According to BEEF-vdW against the same mixture relaxed again, Pd5As3 (Amm2, orthorhombic) (compare: mixture) has an energy in BEEF-vdW above the mixture of its competing phases of 27 meV per atom.